Calculated properties

1. PbMgZnSe3 in P3m1, with the lattice vectors of PbCdZnSe3: HSE06 hybrid DFT theoretical E_gap 1.89 eV